CdZn<sub>3</sub>Be<sub>2</sub>Se<sub>2</sub>Te<sub>4</sub> (C2), -1% strain applied along the [100] axis by HSE06 → distance from Be to its farthest first-shell neighbor 2.466 Å, mean transverse strain ε<sub>trans</sub> 0.342 %
BeCdSSe (Pmn2<sub>1</sub>) by r2SCAN → distance from Be to its farthest first-shell neighbor 2.316 Å
BaCaBeSb2 (Cmc21) by r2SCAN → distance from Be to its farthest first-shell neighbor 2.700 Å
ordered BeTe<sub>0.75</sub>Se<sub>0.25</sub> (Amm2), biaxial ε<sub>∥</sub> = +1%, (010) plane by HSE06 → distance from Be to its farthest first-shell neighbor 2.512 Å, lattice strain perpendicular to the (010) planes -0.837 %
Be<sub>4</sub>SO<sub>3</sub> (Amm2), biaxial ε<sub>∥</sub> = -1%, (001) plane by r2SCAN → distance from Be to its farthest first-shell neighbor 1.782 Å, lattice strain perpendicular to the (001) planes 0.541 %
orthorhombic BeSiN<sub>2</sub>, biaxial ε<sub>∥</sub> = -1.6%, (001) plane by r2SCAN → distance from Be to its farthest first-shell neighbor 1.775 Å, lattice strain perpendicular to the (001) planes 0.461 %